First-principles data

## La6InAgZn4 in I4/mmm, -2.4% uniaxial strain along [001]
r2SCAN results
mean transverse strain: 0.946 %

## SnGe<sub>3</sub>C<sub>2</sub> in #156
rSCAN results
calculated band gap: 0.00 eV

## InAl<sub>3</sub>P<sub>2</sub>As<sub>2</sub> in #38, +2.4% uniaxial strain along [100]
PBEsol results
volume: 23.1 Å³ per atom

## TiPt<sub>2</sub>Se<sub>4</sub>Te<sub>2</sub> in #164, -2% uniaxial strain along [11-20]
r²SCAN+D3(BJ) results
density of states within about 0.2 eV of the Fermi level: 0.293 states/eV per atom
spin polarisation near the Fermi level: 59.64 %
largest spin moment on one atom: 0.257 μB
energy relative to the unstrained cell: 3.065 meV/atom
uniaxial stress, positive in tension: -2.152 GPa

## Li<sub>4</sub>BaN<sub>2</sub> in #141
vdW-DF2 results
remark: doubtful
hole mass (harmonic mean over directions): 5.873 m_e

## VAu in Pmma
LDA results
remark: without LO-TO splitting
top optical phonon: 255 cm⁻¹

## Ba<sub>2</sub>Mg<sub>3</sub>Ag in #166
HSE03+SOC results
density of states within about 0.2 eV of the Fermi level: 0.848 states/eV per atom

## RbSc2Br7 in Cmmm
PBEsol results
calculated band gap: 1.82 eV

## Cu<sub>2</sub>InGaS<sub>4</sub> in #82, +1.5% uniaxial strain along [110]
r2SCAN results
volume: 20.0 Å³ per atom

## Sc<sub>2</sub>TeS in #160, -2% biaxial strain in the (11-20) plane
PET-OMat-S (machine-learned potential) results
remark: without LO-TO splitting
top optical phonon: 349 cm⁻¹

## Sm<sub>2</sub>Rh<sub>6</sub>BC in #225
HSE06 results
net moment: 0.94 μB per atom

## Ga<sub>7</sub>As<sub>6</sub>P in #119
PBEsol results
energy of formation: -0.32 eV per atom

## HfCoGe2 in P4/nmm
r²SCAN+rVV10 results
volume: 15.4 Å³ per atom

## Cs2Ag2HfSe4 in C222
DD-RSH-CAM+SOC results
calculated band gap: 3.44 eV

## Ga<sub>3</sub>Al<sub>2</sub>AsSb<sub>4</sub> in #44, -0.75% uniaxial strain along [010]
r2SCAN results
calculated band gap: 0.65 eV

## Ga3AlSb4 in Pm
HSE06 results
calculated band gap: 0.78 eV

## La<sub>2</sub>AgSi in #225
WC results
lowest optical phonon at the zone centre (negative if imaginary): 79.15 cm⁻¹

## Ti<sub>2</sub>PtNiGe<sub>2</sub> in #160, +2% uniaxial strain along [0001], other dimensions held
r2SCAN results
remark: doubtful
mean electronic relative permittivity: 19.55
long-wavelength refractive index (mean over directions): 4.422

## MoNi4 in I4/m, +3% biaxial strain in the (001) plane
HISS results
density of states within about 0.2 eV of the Fermi level: 0.499 states/eV per atom
energy relative to the unstrained cell: 13.71 meV/atom
mean in-plane stress, positive in tension: 6.366 GPa

## CsKLi<sub>2</sub>ZrSe<sub>4</sub> in #3, -1% uniaxial strain along [100]
r2SCAN results
volume: 30.9 Å³ per atom

## WIr in P4/mmm
PBEsol results
bulk modulus: 368 GPa

## ScCu<sub>2</sub>GaO<sub>4</sub> in #164
rev-vdW-DF2 results
volume: 12.0 Å³ per atom

## AgGaTeS in #24
MS-PBEl results
remark: doubtful: it includes the strain energy of another functional's geometry
energy of formation: -0.32 eV per atom

## LiYSe2 in P4/mmm
r2SCAN results
energy of formation: -1.90 eV per atom

## Mg<sub>5</sub>HgO<sub>6</sub> in #12
SevenNet-l3i5 (machine-learned potential) results
lowest optical phonon at the zone centre (negative if imaginary): 113.2 cm⁻¹

## CdZn6S7 in R3m, +3.6% shear strain between [11-20] and [0001]
HSE06 results
calculated band gap: 2.74 eV

## Nb<sub>2</sub>Ge in #189
HSE06 results
lowest optical phonon at the zone centre (negative if imaginary): -171.5 cm⁻¹

## Fe<sub>6</sub>PbSi in #123
AM05 results
volume: 12.1 Å³ per atom

## Au<sub>8</sub>Sn in #139
PBEsol+SOC results
remark: doubtful
density of states within about 0.2 eV of the Fermi level: 0.314 states/eV per atom

## AlBP<sub>2</sub> in #115, at 4 GPa
PET-MAD-S 1.6 (machine-learned potential) results
volume: 15.2 Å³ per atom

## Be<sub>2</sub>SSe in #115, at 4.5 GPa
HSE06 results
volume: 14.9 Å³ per atom

## BaRhCu<sub>2</sub> in #166
PBEsol results
lowest optical phonon at the zone centre (negative if imaginary): 50.42 cm⁻¹
resistivity from phonons at 300 K (in the basal plane): 12.53 μΩ cm
resistivity from phonons at 300 K (along c): 48.34 μΩ cm
electron-phonon coupling constant λ: 0.246
electrons' mean free path at 300 K: 10.64 nm